First-principles data

With r2SCAN, we obtain for O interstitial at the Σ27 boundary joining (1 -4 1) and (-11 -4 5) planes of two bcc Mo grains, asymmetric, misorientation 35.4° (site no. 18 of 87 in order of increasing energy from a machine-learning potential, 0.79 solutes per nm²) (remark: the solute changed the boundary's structure) a nearest-neighbor O-Mo distance (shortest) of 2.11 Å, a Bader partial charge on the O solute of -1.26 e and a V_Voronoi(O solute) of 10.7 Å³.